First-principles data

crystal, symmetry, theory, remark, energy of mixing from RbLi2AsCl6 and RbNa2AsCl6 in the R-3 structure [meV/atom]
RbNaLiAsCl6, #146, DFT (LDA), doubtful: it includes the strain energy of another functional's geometry, 5.109